First-principles data

## bond-switch-generated a-SiO₂ of normal density, one NH3 molecule
transition-state theory on PBE0-D3(BJ) on r2SCAN+rVV10 geometries results
remark: not checked against measurements; the glass is a bond-switching model; uncertain by an order of magnitude or more; a real film may be far more permeable; in some cells a lower path may be missing
decadic logarithm of the gas permeability coefficient in mol/(m s Pa), low-concentration limit, 200 °C, median of 5 model cells: -21.4
decadic logarithm of the gas permeability coefficient in mol/(m s Pa), low-concentration limit, 400 °C, median of 5 model cells: -19.7
decadic logarithm of the gas permeability coefficient in mol/(m s Pa), low-concentration limit, 900 °C, median of 5 model cells: -17.8

## surface reaction SiF₂I₂(a) → SiFI₂(a) + F(a) on the Si termination of hexagonal MoSi₂(101̄1)
RPBE//rev-vdW-DF2 results
remark: the reactant is unbound in this method, so this means little
forward barrier E_a,fwd, referenced to the adsorbed reactant: 1.06 eV

## clean Ru(0001) surface, surface Ru atom (bonded to 9 Ru, and to O of the adsorbate; level with the adsorbate-free surface's top heavy atom) beside reacted MoOCl4 (split into ClMoO (on Ru) and 3 × Cl (on Ru)), adsorbed at a surface density of 0.99 × 10¹⁴ per cm²
PBEsol ΔSCF on r2SCAN+rVV10 geometries results
remark: its lab check passed, but had no case like this; other products may be lower
binding energy E_b of the ruthenium 3d5/2 level with respect to the Fermi energy after calibration to one experimental line: 279.95 eV
Ru 3d5/2 binding energy shift relative to the substrate peak: -0.04 eV

## cluster of 3 Ti atoms on a WS₂ monolayer, lowest-lying isomer found, unreacted with the support
rev-vdW-DF2 results
remark: the same calculation in r2SCAN+rVV10 missed its lab check; rests on an intact structure that is metastable against reacting with the surface
E_b/n relative to isolated adatoms (positive = attractive): 1.59 eV
binding energy of one atom to the rest of the adsorbed cluster, relative to an isolated adatom (positive if bound): 3.25 eV
E/atom above the bulk metal: 1.63 eV
cluster binding energy per atom with respect to atoms in vacuum (> 0 if bound): 3.75 eV

## Sn on Ga's site with added F near the interface of amorphous Al2O3 on amorphous InGaZnO4, 0.6 Å into the amorphous InGaZnO4 from interface 1
hybrid DFT (HSE06) results
remark: one site in one model; shallow levels aren't counted; includes a wider rearrangement of the stack
equilibrium trap charge state with E_F at E_v of a-InGaZnO₄: 2 e
stable defect charge for the Fermi level at the bottom of the conduction band of amorphous InGaZnO₄: 0.00 e

## an isolated pair of neutral Pd and Bi atoms, lowest electronic state found
scalar-relativistic r2SCAN results
E_HOMO at R = 0.9 Å: -5.13 eV
E_HOMO at R = 1 Å: -6.25 eV
E_HOMO at R = 1.1 Å: -5.85 eV
E_HOMO at R = 1.2 Å: -4.80 eV
E_HOMO at R = 1.3 Å: -4.68 eV
E_HOMO at R = 1.4 Å: -5.04 eV

## m-HfO₂, point defect Ir_Hf, most favourable atomic arrangement for each defect charge
hybrid DFT (HSE06) results
remark: not checked against measurements
change in defect formation energy at -1.5% volumetric strain under hydrostatic deformation, charge state -1, Fermi level at the VBM: 27 meV
change in defect formation energy at +1.5% volumetric strain under hydrostatic deformation, charge state -1, Fermi level at the VBM: -2 meV
change in defect formation energy at -2% biaxial strain in the (001) plane for charge state -1, with the Fermi level at the VBM: -36 meV
change in defect formation energy at +2% biaxial strain in the (001) plane for charge state -1, with the Fermi level at the VBM: 42 meV
formation energy relative to the unstrained crystal at -1% strain under [100] uniaxial stress, charge -1, Fermi energy at the valence band edge: 52 meV
formation energy relative to the unstrained crystal at +1% strain under [100] uniaxial stress, charge -1, Fermi energy at the valence band edge: -50 meV

## gaseous GeCl(OMe), name: chloro(methoxo)germanium
CCSD(T)//ωB97X-D3(BJ) results
remark: not checked against measurements
ionisation energy (vertical): 10.38 eV
adiabatic ionization potential: 9.73 eV
vertical first electron affinity: 0.43 eV
EA_adiab: 0.78 eV
vertical detachment energy (VDE) of the anion: 1.22 eV